Simulation summary

crystal & symmetry & case & method & remark & result \\
\hline
wurtzite GaN & P63mc, no. 186 & Ca_Ga–In_Ga center, charge +1, spin 1, about Cs symmetry, nucleus: Ga with 4 N at 1.93 to 1.95 Å, 4.67 Å from the atom with the most spin, mean of 2 alike & DD-PBE0 on HSE06 geometries & the sign means little, as η is near 1 & ⁶⁹Ga nuclear quadrupole coupling eQV_zz/h 4.92 MHz \\
monoclinic Ga2O3 & - & Hg_Ga, charge +1, spin 1, on the Ga site with 6 O at a mean 2.00 Å, about Cs symmetry, nucleus: Ga with 4 O at 1.82 to 1.86 Å, 3.39 Å from the atom with the most spin, mean of 2 alike & DD-PBE0 on HSE06 geometries & - & ⁶⁹Ga nuclear quadrupole coupling eQV_zz/h 15.4 MHz; net spin within the atom's Voronoi cell 0.000 electrons \\
rutile GeO2 & P42/mnm & Al on Ge's site next to Ga on Ge's site, charge 0, spin 1, about Cs symmetry, nucleus: Ga with 6 O at 1.87 to 2.06 Å, part of the defect, 2.06 Å from the atom with the most spin & DD-PBE0 on HSE06 geometries & - & ⁶⁹Ga nuclear quadrupole coupling eQV_zz/h 19.7 MHz; net spin within the atom's Voronoi cell -0.011 electrons \\
HfZrO4 & Pc & Ga on Hf's site next to interstitial H, polar orthorhombic phase, Hf and Zr in alternate (001) planes, charge -1, spin 1/2, about C1 symmetry, nucleus: Ga with 3 O at 1.87 to 1.99 Å and 1 H at 1.90 Å, part of the defect and with the most spin & r2SCAN on HSE06 geometries & this charge is never the stable one & ⁶⁹Ga nuclear quadrupole coupling eQV_zz/h 31.3 MHz; net spin within the atom's Voronoi cell 0.307 electrons \\
4H-SiC & P63mc, no. 186 & Ga_Si–Ti_Si center, 4H polytype, charge 0, spin 1/2, on the hexagonal site of Si and the quasi-cubic site of Si, about Cs symmetry, nucleus: Ga with 4 C at 1.98 to 2.05 Å, part of the defect, 2.02 Å from the atom with the most spin & r2SCAN on HSE06 geometries & probably depends on the cell's size & ⁶⁹Ga nuclear quadrupole coupling eQV_zz/h 18.4 MHz; net spin within the atom's Voronoi cell 0.022 electrons \\
ZnGaInO4 & P2/m, no. 10 & W_Ga, Ga and Zn ordered in rows, charge +1, spin 1, about Cs symmetry, nucleus: Ga with 4 O at 1.88 to 1.90 Å, 3.19 Å from the atom with the most spin & HSE06 & - & ⁶⁹Ga nuclear quadrupole coupling eQV_zz/h -9.05 MHz; η 0.63; net spin within the atom's Voronoi cell 0.017 electrons; l = 0 projected spin population in the atom's PAW sphere 0.012 electrons; site-projected net spin of p character (PAW sphere) 0.005 electrons; d-orbital spin population in the atom's PAW sphere 0.001 electrons \\
quartz (SiO2) & P3221, no. 154 & Ga_Si–Ga_Si center, charge -1, spin 1/2, about C1 symmetry, nucleus: Ga with 4 O at 1.77 to 1.92 Å, part of the defect, 1.92 Å from the atom with the most spin & DD-PBE0 on HSE06 geometries & - & ⁶⁹Ga nuclear quadrupole coupling eQV_zz/h 42.3 MHz; net spin within the atom's Voronoi cell -0.005 electrons \\